| Crystal | Space group | System | Functional | Result |
|---|---|---|---|---|
| PbPt2S2Te | P-4m2, #115 | -0.8% (100) biaxial strain | PBE | strain-induced change in total energy 1.266 meV/atom; mean in-plane normal stress in the tension-positive convention -0.988 GPa |
| titanium nitride | - | [001] axis strained by +1%, remaining dimensions unchanged | MEAM (force field) | strain-induced change in total energy 1.774 meV/atom; applied uniaxial stress (σ > 0 for tension) 5.812 GPa |
| magnesium iodide | R-3m, #166 | -1.6% (0001) biaxial strain | PBE+D3(BJ) | strain-induced change in total energy 3.521 meV/atom; mean in-plane normal stress in the tension-positive convention -1.029 GPa |
| ordered Mg0.5Zn0.5O | P3m1, #156 | +2% (10-10) biaxial strain | PET-OMAD-S+D3(BJ) (machine-learned potential) | strain-induced change in total energy 4.602 meV/atom; mean in-plane normal stress in the tension-positive convention 3.319 GPa |
| ReO3-type tungsten trioxide | - | +0.5% (001) biaxial strain | PET-OMAD-S (machine-learned potential) | strain-induced change in total energy 1.381 meV/atom; mean in-plane normal stress in the tension-positive convention 3.162 GPa |
| Al3P2As | P3m1 | -2.4% uniaxial strain along [0001] | GFN1-xTB (tight binding) | strain-induced change in total energy 4.503 meV/atom; applied uniaxial stress (σ > 0 for tension) -2.788 GPa |
| Hf3SnSe2S6 | - | 2D form, biaxially strained in plane by +0.75% | r2SCAN+rVV10 | strain-induced change in total energy 1.238 meV/atom; mean in-plane 2D stress (positive = tensile) 0.681 N/m |
| ordered Sn0.25Si0.75C | P3m1, #156 | +3% biaxial strain in (0001), no Poisson relaxation | PET-OMAD-S (machine-learned potential) | strain-induced change in total energy 29.53 meV/atom; mean in-plane normal stress in the tension-positive convention 12.59 GPa |
| Cd8S7Se | P3m1 | +1.5% uniaxial strain along [1-100] | PET-OMAD-S (machine-learned potential) | strain-induced change in total energy 0.844 meV/atom; applied uniaxial stress (σ > 0 for tension) 0.722 GPa |
| ordered Zr0.75Ti0.25O2 | C222, #21 | -2.25% biaxial strain in (100), no Poisson relaxation | MACE-MPA-0 (machine-learned potential) | strain-induced change in total energy 15.82 meV/atom; mean in-plane normal stress in the tension-positive convention -8.343 GPa |
| ordered Mg0.25Cd0.75S | Amm2, #38 | [001] axis strained by -4.5%, remaining dimensions unchanged | LDA | strain-induced change in total energy 12.57 meV/atom; applied uniaxial stress (σ > 0 for tension) -3.907 GPa |
| Sc5InN6 | C2/m | +0.8% biaxial strain in the (001) plane | PET-OMAD-S (machine-learned potential) | strain-induced change in total energy 1.779 meV/atom; mean in-plane normal stress in the tension-positive convention 3.093 GPa |